| Crystal | Space group | Method | Result |
|---|---|---|---|
| hexagonal intermetallic La₃Mg₃Ir₂In | P6̄2m, no. 189 | r2SCAN meta-GGA | width of hyperbolic range 0.00 eV; mean interband ε2 from 800 to 2500 nm 36 |
| monoclinic intermetallic LaAgAl₄ | C2/m, no. 12 | r2SCAN meta-GGA | volume 20.5 Å³/atom |